DFT results

| formula | space group | case | method | result | measured |
|---|---|---|---|---|---|
| tetragonal Tl2BrI | P4/mmm, no. 123 | - | PBE | modulus of rigidity (Hill average) 5.44 GPa; aggregate Young's modulus Y (VRH) 14.84 GPa; elastic stiffness c11 34.38 GPa; elastic stiffness c12 9.97 GPa; elastic stiffness c13 10.02 GPa | - |
| rhombohedral Sb2S3 | R-3m, no. 166 | - | LDA | modulus of rigidity (Hill average) 32.77 GPa; aggregate Young's modulus Y (VRH) 80.74 GPa; elastic stiffness c11 112.3 GPa; elastic stiffness c12 31.24 GPa; elastic stiffness c13 30.81 GPa; elastic stiffness c33 60.52 GPa | - |
| TiGeO4 | Cmmm | - | PBEsol+U | modulus of rigidity (Hill average) 119.8 GPa; aggregate Young's modulus Y (VRH) 306.1 GPa | - |
| trigonal HgO | P3121, no. 152 | - | PBE | modulus of rigidity (Hill average) 9.61 GPa; aggregate Young's modulus Y (VRH) 24.49 GPa; energy relative to zinc blende -115.9 meV/atom; Hill-averaged Poisson ratio 0.275; longitudinal acoustic velocity (polycrystalline average) 1.783 km/s; polycrystalline transverse sound velocity 0.994 km/s | - |
| InAl5PAs5 | Cm | - | GFN1-xTB (tight binding) | modulus of rigidity (Hill average) 23.97 GPa; aggregate Young's modulus Y (VRH) 63.68 GPa; Hill-averaged Poisson ratio 0.328; Vickers hardness H_V from an empirical formula 3.620 GPa; longitudinal acoustic velocity (polycrystalline average) 4.795 km/s; polycrystalline transverse sound velocity 2.425 km/s | - |
| TiMoCu6 | Pmm2 | - | PET-OMAD-S (machine-learned potential) | modulus of rigidity (Hill average) 66.20 GPa; aggregate Young's modulus Y (VRH) 174.9 GPa; Hill-averaged Poisson ratio 0.321; longitudinal acoustic velocity (polycrystalline average) 5.346 km/s; polycrystalline transverse sound velocity 2.746 km/s; Debye temperature from elastic constants 395.4 K | - |
| tetragonal Ni5CoFe2 | P4/mmm, no. 123 | - | PET-OMat-S (machine-learned potential) | modulus of rigidity (Hill average) 95.29 GPa; aggregate Young's modulus Y (VRH) 242.5 GPa; elastic stiffness c11 352.1 GPa; elastic stiffness c12 53.08 GPa; elastic stiffness c13 131.8 GPa; elastic stiffness c33 262.8 GPa | - |
| tetragonal MoTaC2 | P4/mmm, no. 123 | constrained to the TaNbC2 lattice | PET-OMat-S (machine-learned potential) | modulus of rigidity (Hill average) 147.4 GPa; aggregate Young's modulus Y (VRH) 371.7 GPa; elastic stiffness c11 461.6 GPa; elastic stiffness c12 188.3 GPa; elastic stiffness c13 134.1 GPa; elastic stiffness c33 497.0 GPa | - |
| rhombohedral AlScO3 | R32, no. 155 | - | r2SCAN | modulus of rigidity (Hill average) 112.2 GPa; aggregate Young's modulus Y (VRH) 287.4 GPa; elastic stiffness c11 394.8 GPa; elastic stiffness c12 165.7 GPa; elastic stiffness c13 129.9 GPa | AlScO3 (perovskite, Pnma): shear modulus 140 GPa (isotropic aggregate value) |
| orthorhombic HgCd4S5 | Imm2, no. 44 | - | PET-MAD-S 1.6+D3(BJ) (machine-learned potential) | modulus of rigidity (Hill average) 12.93 GPa; aggregate Young's modulus Y (VRH) 36.24 GPa | - |
| zincblende AlP | - | - | GFN1-xTB (tight binding) | modulus of rigidity (Hill average) 37.88 GPa; aggregate Young's modulus Y (VRH) 96.22 GPa; elastic stiffness c11 103.1 GPa; elastic stiffness c12 53.10 GPa; elastic stiffness c44 50.02 GPa; Hill-averaged Poisson ratio 0.270 | - |
| trigonal GaScYN3 | P3m1, no. 156 | - | PBE | modulus of rigidity (Hill average) 62.18 GPa; aggregate Young's modulus Y (VRH) 167.2 GPa; elastic stiffness c11 321.2 GPa; elastic stiffness c12 131.5 GPa; elastic stiffness c13 86.75 GPa | - |
| trigonal AlGa2Sb3 | P3m1, no. 156 | - | MACE-MPA-0+D3(BJ) (machine-learned potential) | modulus of rigidity (Hill average) 25.85 GPa; aggregate Young's modulus Y (VRH) 67.35 GPa; elastic stiffness c11 99.35 GPa; elastic stiffness c12 39.79 GPa; elastic stiffness c13 31.75 GPa; elastic stiffness c33 106.3 GPa | - |
| Hf3WO8 | Amm2 | - | PET-OMat-S (machine-learned potential) | modulus of rigidity (Hill average) 101.5 GPa; aggregate Young's modulus Y (VRH) 256.2 GPa; Hill-averaged Poisson ratio 0.263; longitudinal acoustic velocity (polycrystalline average) 5.441 km/s; polycrystalline transverse sound velocity 3.087 km/s; Debye temperature from elastic constants 459.3 K | - |
| tetragonal Ni2PtFe | P4mm, no. 99 | - | MACE-MPA-0 (machine-learned potential) | modulus of rigidity (Hill average) 92.39 GPa; aggregate Young's modulus Y (VRH) 241.9 GPa; elastic stiffness c11 356.1 GPa; elastic stiffness c12 107.2 GPa; elastic stiffness c13 174.7 GPa; elastic stiffness c33 274.2 GPa | - |
| tetragonal B2S2Te | I41md, no. 109 | - | PBE | modulus of rigidity (Hill average) 60.13 GPa; aggregate Young's modulus Y (VRH) 139.0 GPa; elastic stiffness c11 160.8 GPa; elastic stiffness c12 19.21 GPa; elastic stiffness c13 25.41 GPa | - |
| SnSiO4 | F-43m | - | SevenNet-l3i5 (machine-learned potential) | modulus of rigidity (Hill average) 21.03 GPa; aggregate Young's modulus Y (VRH) 58.89 GPa; elastic stiffness c11 112.9 GPa; elastic stiffness c12 91.05 GPa; elastic stiffness c44 32.55 GPa; Hill-averaged Poisson ratio 0.400 | - |
| zinc-blende BeS | F-43m | - | PET-OMAD-S (machine-learned potential) | modulus of rigidity (Hill average) 62.56 GPa; aggregate Young's modulus Y (VRH) 153.2 GPa; elastic stiffness c11 151.3 GPa; elastic stiffness c12 63.28 GPa; elastic stiffness c44 79.15 GPa; Hill-averaged Poisson ratio 0.224 | - |
| cubic Al2CuSe4 | Fd-3m, no. 227 | - | PBEsol | modulus of rigidity (Hill average) 25.38 GPa; aggregate Young's modulus Y (VRH) 68.71 GPa; elastic stiffness c11 107.1 GPa; elastic stiffness c12 63.98 GPa; elastic stiffness c44 28.29 GPa; Hill-averaged Poisson ratio 0.354 | - |
| wurtzite BeSe | - | - | GFN1-xTB (tight binding) | modulus of rigidity (Hill average) 69.36 GPa; aggregate Young's modulus Y (VRH) 165.0 GPa; energy relative to zinc blende 9.85 meV/atom; Hill-averaged Poisson ratio 0.190; longitudinal acoustic velocity (polycrystalline average) 6.500 km/s; polycrystalline transverse sound velocity 4.022 km/s | - |
| cubic ZnMg3O4 | Pm-3m, no. 221 | - | LDA | modulus of rigidity (Hill average) 126.0 GPa; aggregate Young's modulus Y (VRH) 305.4 GPa; elastic stiffness c11 329.6 GPa; elastic stiffness c12 99.54 GPa; elastic stiffness c44 134.0 GPa | - |
| zincblende CdS | F-43m, no. 216 | - | LDA | modulus of rigidity (Hill average) 17.90 GPa; aggregate Young's modulus Y (VRH) 49.80 GPa; ΔE relative to the WZ phase -1.78 meV/atom; Hill-averaged Poisson ratio 0.391; longitudinal acoustic velocity (polycrystalline average) 4.441 km/s | CdS (P63mc): Young's modulus 45 GPa, longitudinal speed of sound 4.47 km/s; CdS (hexagonal, P63mc): shear modulus 15 GPa (293 K, polycrystal average from single-crystal data), Poisson's ratio 0.38 (293 K, polycrystal average from single-crystal data) |
| orthorhombic VHfSiGe | Pmm2, no. 25 | - | PET-OMAD-S (machine-learned potential) | modulus of rigidity (Hill average) 43.52 GPa; aggregate Young's modulus Y (VRH) 117.9 GPa | - |
| wurtzite InAs | P63mc | - | PBE | modulus of rigidity (Hill average) 24.48 GPa; aggregate Young's modulus Y (VRH) 62.78 GPa; elastic stiffness c11 83.26 GPa; elastic stiffness c12 35.00 GPa; elastic stiffness c13 24.68 GPa; elastic stiffness c33 97.07 GPa | InAs (F-43m): shear modulus 28 GPa, Young's modulus 74 GPa |